formula	symmetry	observed	theory	result
trigonal ordered ScBr1.5Cl1.5	#157	-	HSE	theoretical band-gap energy 4.40 eV
hexagonal NaCa3N	#194	-	isotropic Eliashberg theory in PBEsol	T_c (isotropic Migdal–Eliashberg) 0.0 K
monoclinic La4Ac2B2N7	#12	-	GGA-PBEsol	magnetic moment per atom 0.00 μ_B/atom
triclinic Bi2TaSbO8	#2	-	HSE	static dielectric constant κ 35.4
rhombohedral Ba2HfPoO6	#148	-	r²SCAN	mean atomic volume 15.8 Å^3/atom
TcOsAl2	P4/nmm	-	r²SCAN	electron-phonon resistivity at 300 K 28.8 μΩ cm
tetragonal LiGe	#88	-	r²SCAN	enthalpy of formation -0.30 eV per atom
hexagonal lithium iodide	#186	LiI (Fm-3m): electronic permittivity 3.89 (low temperature)	r²SCAN	high-frequency dielectric constant ε_∞ (r2SCAN) 3.07